Q: What does r²SCAN give for Rb2Sr2UO6 [C2/m, monoclinic]?
A: The average Bader charge of Rb is 0.84 e, the average Bader charge of Sr is 1.58 e, the average Bader charge of U is 2.90 e and the average Bader charge of O is -1.29 e.